Calculated properties

DFT (r2SCAN) run on TiPdAs [P-62m] finished: volumetric mass density = 8.057 g/cm^3, nearest-neighbor distance averaged over all atoms = 2.530 angstrom, cell length a = 6.550 angstrom, lattice parameter c = 3.814 angstrom, average distance from the Pd site to its 4 nearest neighbors = 2.508 angstrom
DFT (PBEsol) run on W2Se3Te [P-6m2, No. 187] finished: directional harmonic mean hole mass ⟨1/m_h*⟩⁻¹ = 0.727 m_e
PET-OMAD-S (machine-learned potential) run on Ga2Al2N3Sb [C2, No. 5] finished: Voigt–Reuss–Hill shear modulus = 67.43 GPa, E_VRH = 172.1 GPa, Poisson's ratio (Voigt–Reuss–Hill average) = 0.276, aggregate compressional wave velocity V_P = 6.473 km/s, transverse elastic wave velocity in the polycrystal = 3.601 km/s, Debye temperature from elastic wave velocities = 492.4 K
DFT (r2SCAN) run on CuAgGeSeTe2 [P2_1, No. 4] (remark: doubtful: the gap is so narrow that the bands may be inverted) finished: electron effective mass m* = 0.08 m_e
DFT (r2SCAN) run on Si [C2/m, No. 12], +3% biaxial strain in the (001) plane finished: d_max from Si to its first coordination shell = 2.450 angstrom, strain along the (001) plane normal = -1.738 %
DFT (r2SCAN) run on Ga2AsSb [Cm, No. 8], -1.5% uniaxial strain along [100] finished: V/N = 25.4 Å3/atom
r2SCAN+rVV10 run on Fe2CoPtNi2 [P4mm, No. 99] finished: density of states within about 0.2 eV of the Fermi energy = 0.766 states/eV per atom, spin polarization ratio near the Fermi energy = -61.93 %, largest on-site spin moment = 3.033 μB
Stillinger-Weber (force field) run on ZnCd5S4Te2 [P1, No. 1] finished: frequency of the lowest Γ-point optical mode (negative values denote imaginary frequencies) = 71.49 cm^-1
DFT (LDA) run on Ba2ZnCd3O6 [C2, No. 5] (remark: doubtful: it includes the strain energy of another functional's geometry) finished: formation energy from the elements = -1.84 eV atom⁻¹
AM05 run on Sr2Pd [I4/mmm] finished: frequency of the lowest Γ-point optical mode (negative values denote imaginary frequencies) = 54.84 cm^-1
HSE12s run on L12 TiAl3 (remark: without LO-TO splitting) finished: highest optical phonon frequency at Γ = 357 cm^-1
hybrid DFT (HSE06) run on BaPdCdGa [R3m, No. 160] finished: V/N = 26.9 Å3/atom
PET-MAD-S 1.6 (machine-learned potential) run on scheelite CaWO4, +3.38% shear strain between [110] and [001] finished: frequency of the lowest Γ-point optical mode (negative values denote imaginary frequencies) = 85.38 cm^-1
DFT (r2SCAN) run on BePb3S4 [C2/m, No. 12] (remark: without LO-TO splitting) finished: highest optical phonon frequency at Γ = 951 cm^-1
DFT (PBEsol) run on Cd6S5Se [P3m1, No. 156] finished: elastic modulus C13 = 42.84 GPa, elastic modulus C33 = 93.67 GPa, elastic modulus C44 = 14.66 GPa, Poisson's ratio (Voigt–Reuss–Hill average) = 0.368, aggregate compressional wave velocity V_P = 4.056 km/s, transverse elastic wave velocity in the polycrystal = 1.851 km/s
AM05 run on SrPd2SnP [I4mm, No. 107] finished: density of states within about 0.2 eV of the Fermi energy = 0.446 states/eV per atom